* WMo3S4Te4 (P3m1), sulfur-site selenium (site 3 of 4), 1/16 substitution: DFT-r2SCAN calculated energy of the lowest unoccupied state relative to the highest occupied state 0.000 eV
* copper indium oxide (P63/mmc), indium-site tin, 25% Sn doping, -3.6% biaxial strain in the (0001) plane: DFT (LDA) calculated energy of the lowest unoccupied state relative to the highest occupied state 0.000 eV
* Ca2AuN (P21/m), nitrogen-site carbon, 1/8 substitution: PBEsol+D3 (remark: doubtful: the moment doesn't fit the electron count, so bands are partly filled on this k-mesh) calculated energy of the lowest unoccupied state relative to the highest occupied state 0.000 eV
* InAl3N4 (P3m1), neutral indium vacancy defect, periodic cell with 32 atoms: HSE06+D4 calculated energy of the lowest unoccupied state relative to the highest occupied state 0.342 eV, highest spin moment of any atom 0.604 μB
* Ge3Si7 (P1), neutral Ge vacancy (site 2 of 3), 30-atom cell: DFT-PBE calculated energy of the lowest unoccupied state relative to the highest occupied state 0.000 eV
* Cd3Hg2Te5 (R3m): WC calculated energy of the lowest unoccupied state relative to the highest occupied state 0.000 eV
* Sn3Si7 (Cm), neutral Sn vacancy (site 1 of 3), 30-atom cell: DFT-HSE06 (remark: doubtful: the moment doesn't fit the electron count, so bands are partly filled on this k-mesh) calculated energy of the lowest unoccupied state relative to the highest occupied state 0.000 eV, net spin magnetization integrated over the cell 1 μB, highest spin moment of any atom 0.159 μB
* Ga4Al3As7 (Cm), neutral aluminum vacancy defect (site 1 of 3), periodic cell with 42 atoms: DFT-PBEsol calculated energy of the lowest unoccupied state relative to the highest occupied state 0.000 eV